Simulation summary

Zn4TeSSe2 (No. 156), (0001) plane strained biaxially by +2%, remaining dimensions unchanged | r2SCAN | calculated energy gap 0.87 eV